Computed values

compound & system & theory & remark & result \\
\hline
clean TiN(100) versus amorphous SiO₂ with a surface OH density of 4.1 per nm² & initial uptake of MoCl5 after the inhibitor butanal (100 Pa; a full layer wherever it stays), precursor gas at 10 Pa & transition-state theory on optB88-vdW//r2SCAN+rVV10 (no better than guessing on published processes) & r2SCAN+rVV10 missed its lab check on sticking probabilities; first steps on ideal surfaces, not a film's selectivity; one patch of a glass that a learned potential made; the limits are for a further step that takes 1 s or no time; the slab has a lower form; this approach missed its lab check on selectivity; uptake on SiO2 may be too low; uptake on TiN(100) is rough & lower bound on log₁₀(r_TiN(100)/r_SiO₂) at 250 °C -8.1; lower bound on log₁₀(r_TiN(100)/r_SiO₂) at 400 °C -7.0; lower bound on log₁₀(r_TiN(100)/r_SiO₂) at 550 °C -5.9; upper limit of lg(R_TiN(100)/R_SiO₂) at T = 250 °C -0.2; upper limit of lg(R_TiN(100)/R_SiO₂) at T = 400 °C -0.9; upper limit of lg(R_TiN(100)/R_SiO₂) at T = 550 °C -1.2 \\
low-density non-crystalline InGaZnO₄ (mass density 5.24 g/cm³) & O atom (bonded to 1 In, 1 Ga and 1 Zn at 1.79 to 2.14 Å), pristine, quenched model 8 & r2SCAN with semicore states & such values missed their lab check; a learned potential made the glass & ¹⁷O quadrupole coupling C_Q (eQV_zz/h) 4.06 MHz \\
ZrO₂ in the tetragonal P42/nmc phase with 6.25% tellurium substitution on the cation sublattice & fully relaxed Zr₃₀Te₂O₆₄ supercell, one special quasi-random structure & LDA & not checked against measurements & smallest pseudocubic lattice constant 5.048 Å; length of the middle pseudocubic axis 5.050 Å; max(apc, bpc, cpc) 5.125 Å \\
amorphous Al₂O₃ with 7.2 OH/nm² & reaction C5H7O2* + H2 → Hacac + H* at a full inhibitor layer of acetylacetone (enol) (bound by Hacac + OH* → C5H7O2* + H2O; 3.6 per nm²), 1.11 nm² of surface per supercell & r2SCAN+rVV10 & one patch of a glass that a learned potential made; the slab has a lower form & length of the H-Al bond created by the reaction, measured in the product 1.76 Å \\
SiH₃OH* → SiH₂OH* + H* on Mo(321) & - & harmonic transition-state theory on r2SCAN+rVV10//rev-vdW-DF2 & the same calculation in rev-vdW-DF2 missed its lab check on barriers; it probably has a faster way to split & log10(k1/s⁻¹), forward step, T = 200 °C 13.0; log10(k1/s⁻¹), forward step, T = 300 °C 13.1; log10(k1/s⁻¹), forward step, T = 400 °C 13.1; log10 kb (s⁻¹ per site, unit coverages) at 300 °C 2.1; log10 of the reactive sticking probability at 300 °C 0.0 \\
α-cristobalite SiO2(101) with 4.9 single silanols per nm² & etch step (*O)SiF3 + HF(g) → *OH + SiF4(g) (HF breaking the last Si-O back bond, with a neighbouring group of the surface as the proton's relay; once the site has reacted with 2 HF), 1.63 nm² cell & transition-state theory on RPBE//r2SCAN+rVV10 & r2SCAN+rVV10 missed its lab check on barriers & base-10 logarithm of the forward rate per unoccupied site in s⁻¹, from the gas at 1 Torr, 25 °C -32.6; base-10 logarithm of the forward rate per unoccupied site in s⁻¹, from the gas at 1 Torr, 250 °C -18.5; base-10 logarithm of the forward rate per unoccupied site in s⁻¹, from the gas at 1 Torr, 600 °C -10.9; log10 of the unimolecular rate constant in s⁻¹ at 25 °C, adsorbed state to transition state -29.3; log10 of the unimolecular rate constant in s⁻¹ at 250 °C, adsorbed state to transition state -12.3; log10 of the unimolecular rate constant in s⁻¹ at 600 °C, adsorbed state to transition state -3.3 \\
otherwise H-capped GaN(0001) (in-plane strain ε = +3.0%) & reaction CH3* + H* → CH4(g) (recombinative desorption) at two neighbouring top atoms (Ga-CH3 and Ga-H), 0.75 ML H coverage, 1.11 nm² surface cell & rev-vdW-DF2//r2SCAN+rVV10 & not checked against measurements & reaction energy to the separated products 1.74 eV; ΔE(ads. products), pre-desorption reaction energy 1.53 eV; desorption energy of the gaseous product 0.21 eV \\
an extra Co atom in amorphous Si3N4 & mean over cells' lowest sites & DD-PBE0 on r2SCAN geometries & not checked against measurements; a learned potential made the glass; the guest binds to a flaw of the glass in some cells & (2+/+) level relative to the valence band maximum 1.96 eV; (+/0) level relative to the valence band maximum 2.58 eV \\
c-indium sesquioxide & iron substitutional on indium (Fe_{In}), charge +1, spin 2, on the In site with 6 O at a mean 2.19 Å, about C2 symmetry, nucleus: O with 3 In at 2.14 to 2.22 Å and 1 Fe at 2.15 Å, 2.15 Å from the atom with the most spin, mean of 2 alike & r2SCAN on HSE06 geometries & in a test radical the isotropic part was over 25% off the all-electron value & ¹⁷O hyperfine coupling (Axx + Ayy + Azz)/3 -17.4 MHz; axial component of the ¹⁷O hyperfine tensor, (A∥ − A_iso)/2 -5.16 MHz \\
dissociation of adsorbed SiHCH₃ into adsorbed SiCH₃ and an adsorbed H atom on Ni-terminated δ-Ni₂Si(100) (axes b < a < c) & - & rev-vdW-DF2 & this method missed its lab check & activation energy (Ea) relative to the adsorbed reactant state 0.30 eV \\
a-In–Ga–Zn–O with cation ratio In:Ga:Zn = 3:1:2 & O atom (bonded to 2 Ga and 1 Zn; 3.98 Å from the defect) at an O vacancy (charge 0; the missing O was bonded to 1 In, 1 Ga and 2 Zn; nearest metals Ga at 1.7 Å, In at 1.9 Å, Zn at 2.4 Å, Zn at 2.9 Å and Zn at 2.9 Å) & r2SCAN & not checked against measurements; a learned potential made the glass; includes a lasting rearrangement of the glass; with the core hole its sign may differ & initial-state O 1s core-level shift (CLS) from the mean O binding energy in the defect-free film -0.49 eV; initial-state ΔBE(O 1s) vs. the same atom without the defect -0.42 eV \\
appearance of Cl⁺ from gaseous HfCl₄(CO) under electron impact (co-products: HfCl₃(CO) + 2 e⁻) & - & B2GP-PLYP-D3(BJ)//ωB97X-D3(BJ) & not checked against measurements & thermochemical onset at 0 K 17.61 eV \\
Ir(111)-(2×2) with 0.25 ML of O in fcc sites & C atom (bonded to 2 F and C, and to Ir of the surface) of intact adsorbed hexafluorobutadiene, adsorbed at a surface density of 0.98 × 10¹⁴ per cm² & r2SCAN on r2SCAN+rVV10 geometries & at best metastable, as a reacted form is lower; a bond of the surface opens & ground-state QTAIM charge of C 1.17 e; C Bader charge (core-hole state, incl. hole charge) 0.33 e; increase in the adsorbate's Bader electron population with the core hole (an overestimate of the charge transfer) 0.87 \\
amorphous HfO₂ with 6.7 F/nm² & ligand transfer F* + Hacac → acac* + HF, which hands acac to a top Hf atom (originally bonded to 5 F and 1 O), periodic surface cell, 1.19 nm² in area & r2SCAN+rVV10 & this method missed its lab check on barriers; a higher saddle may lie on the way; one patch of a glass that a learned potential made; the barrier may be largely the molecule's release from another site; the saddle may be that of another motion; the surface is metastable, as it has a lower form & forward activation barrier starting from the adsorbed reactant 1.28 eV; energy of the transition state relative to the isolated reactants -0.36 eV; reverse activation barrier relative to an intermediate 0.50 eV \\
wurtzite AlN with La on 8.33% of the cation sites & (0001) film at 0% biaxial strain, one quasi-random Al44La4N48 cell, single domain & LDA & not checked against measurements & elastic stiffness C11 328 GPa; elastic stiffness C12 140 GPa; elastic stiffness C13 114 GPa; elastic stiffness C33 325 GPa; elastic stiffness C44 92 GPa \\
F-43m SiGe host with bismuth incorporated at 3.12% of the germanium lattice positions (7.3×10²⁰ cm⁻³) & chemically ordered alloy, periodic neutral impurities, r2SCAN lattice of the undoped host, spin-orbit coupling neglected & LAK on r2SCAN geometries & not checked against measurements & electron–dopant scattering potential (rms matrix element × cell volume) for states 0.57 Å⁻¹ apart and 0.04 eV from the band edge 34 eV Å³ \\
appearance of F⁺ from gaseous SiOF₂ under electron impact (co-products: SiOF + 2 e⁻) & - & PBE0-D3(BJ)//ωB97X-D3(BJ) & not checked against measurements & thermochemical onset at 0 K 23.39 eV \\
an isolated pair of neutral Rb and Ir atoms & lowest electronic state found, spin-unrestricted & scalar-relativistic Hartree-Fock & unlike r2SCAN's & N↑ − N↓ at 0.35 Å separation 2 \\
bare Ru(0001) & reaction C4H9S* → C4H9* + S* at a full inhibitor layer of butanethiol (bound by BuSH → C4H9S* + ½ H2; 5.7 per nm²), 1.57 nm² cell & rev-vdW-DF2//r2SCAN+rVV10 & r2SCAN+rVV10 missed its lab check on layers' densities and losses & ΔE‡ 0.67 eV \\
4H-carborundum & carbon-arsenic pair (Cᵢ–As_{Si}), 4H polytype, charge 0, spin 1/2, on the hexagonal site of Si, about Cs symmetry, nucleus: C with 1 C at 1.40 Å, 1 As at 1.77 Å and 3 Si at 1.98 to 2.22 Å, part of the defect and with the most spin & r2SCAN on HSE06 geometries & - & integrated spin magnetization in the atom's Voronoi volume 0.489 electrons \\
heterostructure of monolayer SnSe₂ on polar monolayer CuInP₂Se₆ & √3×√3 on 1×1 cells, rotated by 30°, the polar layer strained to fit & r2SCAN+rVV10 & not checked against measurements & in-plane biaxial strain of the CuInP₂Se₆ layer 3.01 %; magnitude of the electrostatic potential step across a lone CuInP2Se6 layer on this lattice 0.375 V; in-plane biaxial strain of the SnSe₂ layer 0.00 % \\
interstitial O at the coincidence interface of tetragonal WSi2(110) with Ti-terminated TiN(111) & one solute atom per 0.71 nm², matched at 4:9 surface cells, rotated by 0.2°, TiN strained by 1.2% and 0.4% & r2SCAN & not checked against measurements; an idealized interface, with no sites tried inside the TiN; the conductor would break within itself first & free-surface segregation energy from an interstitial site in bulk WSi₂ (negative if bound), solute on the TiN fracture surface -7.12 eV \\
an isolated pair of neutral K and Tl atoms & lowest electronic state found & scalar-relativistic r2SCAN & - & HOMO eigenvalue at an interatomic distance of 0.3 Å -4.69 eV; HOMO eigenvalue at an interatomic distance of 0.35 Å -4.19 eV; HOMO eigenvalue at an interatomic distance of 0.4 Å -4.03 eV; HOMO eigenvalue at an interatomic distance of 0.45 Å -1.77 eV; HOMO eigenvalue at an interatomic distance of 0.5 Å -2.99 eV; HOMO eigenvalue at an interatomic distance of 0.6 Å -3.61 eV \\
reaction NH* + O* → OH* + N* on N/Ti-terminated TiN(100) & - & RPBE//rev-vdW-DF2 & - & reaction barrier referenced to the separately adsorbed reactants 1.67 eV \\